freestanding monolayer h-BN with Pb substituted at the N site / rev-vdW-DF2 (remark: depends on the cell's size; a lower bound, as the guest's own compounds aren't counted; not checked against measurements) / energy of formation when neutral, boron-rich, taking lead from its fcc crystal: 6.05 eV / energy of formation when neutral, nitrogen-rich, taking lead from its fcc crystal: 8.60 eV
a shorted capacitor of polar (Pca21) Hf0.5Zr0.5O2 (001) between N-ended TiN(111) electrodes, 8 cation planes thick, ordered alloy, rock-salt TiN strained to fit the film, abrupt single-domain model, polarization counted from cubic fluorite, with 1 O added for each outermost cation at its top interface, polarized away from the top interface, at the interface that the polarization points toward / r²SCAN+rVV10 (remark: not checked against measurements; an electrode reconstructed; the film reconstructed here) / d_int (last cation plane of the film to first plane of the electrode): 2.21 Å / vertical buckling in the electrode's terminating layer at the interface: 0.16 Å / QTAIM charge per unit area on the closer half of the electrode: -2.87 e/nm² / mean Bader charge on the outermost oxygen atoms of the film: -1.26 e / largest outward offset of the film's O from its terminal cation layer: 0.61 Å
substrate-free HfO2 film 6 cation layers thick, cut parallel to the (-111) plane of the monoclinic P21/c crystal, La-doped in the first subsurface cation layer, 2 La on Hf sites and 1 oxygen vacancy per 44 Å², unpassivated / r²SCAN on r²SCAN+rVV10 geometries (remark: not checked against measurements; includes a move of the O vacancy to the surface) / E_vac offset change vs. undoped film (dopant-side face − far face): 0.01 eV
In-Ga-Zn oxide (amorphous, 1:1:4 metal atomic ratio), In atom (bonded to 5 O; 3.99 Å from the defect) at an O vacancy holding two H (charge 0; as two H on metals; the missing O was bonded to 1 In, 1 Ga and 2 Zn; nearest metals Ga at 1.8 Å, Zn at 2.1 Å, In at 2.4 Å, Zn at 2.6 Å and Ga at 3.3 Å) / LAK on r²SCAN geometries (remark: such values missed their lab check, which had only other elements; a learned potential made the glass) / ¹¹⁵In quadrupole coupling C_Q (eQV_zz/h): 79 MHz